Ti3Cr2Ga6 (Pmmn)
functional: r2SCAN
mean Bader basin volume (Ti): 11.3 Å³
mean Bader basin volume (Cr): 13.1 Å³
mean Bader basin volume (Ga): 18.2 Å³

Y6As3P2Se (C2/m)
functional: r2SCAN
mean Bader basin volume (Y): 15.4 Å³
mean Bader basin volume (As): 33.1 Å³
mean Bader basin volume (P): 31.8 Å³
mean Bader basin volume (Se): 31.8 Å³

MgIr3(SO4)6 (R3)
functional: r2SCAN
mean Bader basin volume (Mg): 4.6 Å³
mean Bader basin volume (Ir): 13.2 Å³
mean Bader basin volume (S): 3.5 Å³
mean Bader basin volume (O): 14.4 Å³

KSrMnO4 (P212121)
functional: r²SCAN+U
mean Bader basin volume (K): 18.2 Å³
mean Bader basin volume (Sr): 16.6 Å³
mean Bader basin volume (Mn): 7.5 Å³
mean Bader basin volume (O): 15.9 Å³

NaLiCrCl6 (P312)
functional: r²SCAN+U
mean Bader basin volume (Na): 9.2 Å³
mean Bader basin volume (Li): 3.5 Å³
mean Bader basin volume (Cr): 8.8 Å³
mean Bader basin volume (Cl): 29.6 Å³

BaYPd10 (Pmmm)
functional: r2SCAN
mean Bader basin volume (Ba): 23.5 Å³
mean Bader basin volume (Y): 15.7 Å³
mean Bader basin volume (Pd): 18.3 Å³

TiV7 (R-3m)
functional: r2SCAN
mean Bader basin volume (Ti): 11.9 Å³
mean Bader basin volume (V): 14.4 Å³

CaLa3In2 (Pmma)
functional: r2SCAN
mean Bader basin volume (Ca): 17.8 Å³
mean Bader basin volume (La): 28.9 Å³
mean Bader basin volume (In): 45.9 Å³